DFT results

When Co$_{2}$(PO$_{4}$)(OH) (space group Pnnm) is calculated with r²SCAN+U, the mean Bader basin volume (Co) is 10.0 Å³, the mean Bader basin volume (H) is 2.9 Å³, the mean Bader basin volume (P) is 2.8 Å³ and the mean Bader basin volume (O) is 14.3 Å³.
We ran r²SCAN+rVV10 on ZnIn2Se3S (space group P1) and found that its field gradient Vzz (Zn) is -0.94 ×10²¹ V/m², its field gradient's asymmetry (Zn) is 0.46, its quadrupole coupling size (Zn) is 2.76 MHz, its highest NQR line (Zn) is 0.797 MHz, its field gradient Vzz (S) is -8.90 ×10²¹ V/m² and its field gradient's asymmetry (S) is 0.35.